First-principles data

r2SCAN+rVV10 gives the reaction Hf(HCOO)3* + F* → Hf vacancy + HfF(HCOO)3(g) at a top Hf atom (originally bonded to already come out onto the surface, 6.3 Å from its site, and has 6 F) on fluorinated (-111) facet of m-HfO2 carrying 18.3 F per square nanometre (rebuilt surface, 1.31 nm² simulation cell) (remark: not checked against measurements; the surface has many rebuilt forms, and lower ones may exist; the surface is metastable, as it has a lower form) a desorption energy of the etch product of 4.03 eV.